formula	case	functional	remark	result
COH* dissociation into OH* and C* on Rh(100)	-	RPBE//rev-vdW-DF2	-	ETS − EIS, with the adsorbed reactant as initial state 1.18 eV
O2(ads) → 2 O(ads) on Ru(0001) with 5.9 preadsorbed Cl atoms per nm²	cell cross-section 1.02 nm^2	r2SCAN+rVV10//rev-vdW-DF2	the same calculation in rev-vdW-DF2 missed its lab check on clean surfaces' barriers	ETS − EIS, with the adsorbed reactant as initial state 0.08 eV; transition-state energy relative to the separately adsorbed products 3.66 eV
reaction Ir(Me-amd)(CO)2* → Ir(CH3NC(CH3)NCH2)(CO)2* + H* on Ir(111) precovered with 1.9 Me-amd per nm²	1.61 nm² cell, Me-amd: N,N'-dimethylacetamidinate	RPBE//rev-vdW-DF2	the reactant is unbound in this method, so this means little	ETS − EIS, with the adsorbed reactant as initial state 0.62 eV
the reaction MoO2Br2* → MoO2Br* + Br* on Mo(321) precovered with 5.4 Al per nm²	1.11 nm² cell	optB88-vdW//rev-vdW-DF2	the same calculation in rev-vdW-DF2 missed its lab check on clean surfaces' barriers; it may split as it lands	ETS − EIS, with the adsorbed reactant as initial state 0.43 eV